Simulation summary

Formula  Space group  Functional  Static ε_r  measured
Sr2BiI  R-3m  r2SCAN+rVV10  12  -
cubic magnesium hexafluorozirconate  -  DFT-r2SCAN  5  -
Cs2SiF6  Fm-3m  DFT-r2SCAN  5  -
double perovskite Ba2YSbO6  -  DFT-r2SCAN  22  static permittivity = 25 (cubic)